[DFT-r2SCAN] La2YCuO5 in P21/m: volume per atom = 16.1 Å^3/atom
[r²SCAN+rVV10] HgReCl6(0001) slab in P-31c: E_vac − E_VBM = 6.93 eV
[DFT-r2SCAN] YRuO4 in P21/c: volume per atom = 12.0 Å^3/atom
[DFT-r2SCAN] Y6Fe2Ga in Immm: max. atomic moment = 2.38 μB, saturation magnetisation μ_0M_s = 0.00 T, magnitude of the spin polarisation of the Fermi-level density of states = 0.00 %, energy gain of the FM state over the most stable alternative spin configuration = -7 meV per magnetic atom